Formula; Space group; Method; Result
IrRhZr2Ge2; Pmc21, No. 26; DFT (r2SCAN); ρλ product along the least favorable axis 24.0 ×10⁻¹⁶ Ω m²
PbZnYb; P63mc, No. 186; DFT (r2SCAN); ρλ product along the least favorable axis 86.9 ×10⁻¹⁶ Ω m²
Zn6ScY2; P6/mmm, No. 191; DFT (r2SCAN); ρλ product along the least favorable axis 17.1 ×10⁻¹⁶ Ω m²
Zr2Mo3Co; R-3m; DFT (r2SCAN); ρλ product along the least favorable axis 27.4 ×10⁻¹⁶ Ω m²
Fr2AlTe3O12; R-3m; DFT (r2SCAN); "ρλ product along the least favorable axis 125 ×10⁻¹⁶ Ω m²; spin polarization P of the electric current -100 %"
Zn3Au4; R-3, No. 148; DFT (r2SCAN); ρλ product along the least favorable axis 11.2 ×10⁻¹⁶ Ω m²
ZnAg3Pd4; I4/mmm, No. 139; DFT (r2SCAN); ρλ product along the least favorable axis 16.2 ×10⁻¹⁶ Ω m²
Y3Ga4Al2; C2/m; DFT (r2SCAN); ρλ product along the least favorable axis 23.8 ×10⁻¹⁶ Ω m²
MnVB3; Cmcm, No. 63; DFT (r2SCAN); ρλ product along the least favorable axis 32.1 ×10⁻¹⁶ Ω m²
GaLaCaGe; Amm2, No. 38; DFT (r2SCAN); ρλ product along the least favorable axis 44.6 ×10⁻¹⁶ Ω m²
InPdZr6; I4/mmm, No. 139; DFT (r2SCAN); ρλ product along the least favorable axis 37.8 ×10⁻¹⁶ Ω m²
Zr3AsP2; P63/mmc, No. 194; DFT (r2SCAN); ρλ product along the least favorable axis 18.3 ×10⁻¹⁶ Ω m²